First-principles data

Formula  Symmetry  Case  Functional  Remark  Result
trigonal C3Ta2Zr  P-3m1, No. 164  -  DFT-PBEsol  -  bulk resistivity at room temperature 16.8 uOhm cm
monoclinic Mg2S3Zn  Cc, No. 9  -  DFT-r2SCAN  -  crystallographic density D_x 2.70 g/cm³; decomposition energy ΔE_d (compound minus competing phases) 29 meV/atom; crystal binding energy relative to isolated atoms 3.70 eV atom⁻¹
MgFe2Mo2O8Cl2  C2/m  -  DFT-HSE06  -  calculated smallest valence-to-conduction band separation at the same k-point 2.55 eV
trigonal Mg2N2Zr  P-3m1, No. 164  -  DFT-r2SCAN  -  energy width of the hyperbolic regime 0.98 eV; CIE 1976 a,b chroma 35; CIELAB L* 69; redness (a*) 7; CIELAB b* 35; lowest principal plasma energy 1.97 eV
tetragonal CuFe3Pt4  P4/mmm, No. 123  -  DFT-r2SCAN  -  K_0 218 GPa
ZrNbC2  R-3m  -  DFT-r2SCAN  -  r2SCAN square-wire resistivity ρ (w = 8 nm, T = 300 K, any SOC correction included) 35.0 uOhm cm; Drude relaxation time at 300 K (r2SCAN, with any spin-orbit correction) 6.6 fs; r2SCAN Ziman electron-phonon resistivity at 77 K, SOC-corrected where applicable 2.10 uOhm cm; ω_p (r2SCAN + SOC correction, if any) 5.69 eV; (1/ρ)(dρ/dT) of the phonon-limited resistivity at 300 K in r2SCAN with any SOC correction 0.449 % per K; r2SCAN electrical resistivity anisotropy ratio (max/min, including any SOC correction) 1.19
6H perovskite Ba3Fe2O9Te  -  -  r2SCAN+U  -  V/N 13.7 Å³ per atom
orthorhombic Br5Ca4Sb  Cmmm, No. 65  -  r2SCAN+rVV10  -  net magnetization 0.00 μ_B/atom
trigonal GeS4Sb4  P-3m1, No. 164  wavelength: 633, thickness: 10  DFT-r2SCAN  only rough, in a semimetal  ratio of the second-largest to the largest principal plasma energy 1
rhombohedral MgNi4O8  R-3m, No. 166  -  r2SCAN+DMFT at 600 K with no U on the anions, paramagnetic, at long wavelengths  -  zero-frequency electronic refractive index n(0) within DMFT 3.06
orthorhombic KLaNb2O7  Amm2, No. 38  -  r2SCAN+rVV10  -  V/N 15.0 Å³ per atom
monoclinic Mg2O8Ru3  C2/m, No. 12  -  DFT-r2SCAN  -  V/N 11.0 Å³ per atom